First-principles data

r2SCAN meta-GGA run on Ni3Te4 (space group C2/m, monoclinic) finished: average Te-site bond length (first coordination sphere) = 2.631 Å